Compound & Case & Theory & Remark & Chemical shift ΔEb of the oxygen 1s binding energy relative to oxygen bonded to oxygen in O₃ vapour [eV] \\
\hline
am-InGaZnO₄ with a surface OH concentration of 6.9 per nm² & O atom (bonded to O, and to Ga of the surface) of intact adsorbed O3, adsorbed at an areal density of 0.86/nm² & HSE06 ΔSCF on r2SCAN+rVV10 geometries & not checked against measurements; one small patch, and a learned potential made the glass; the surface is metastable, as it has a lower form; a bond of the surface opens & -5.01 \\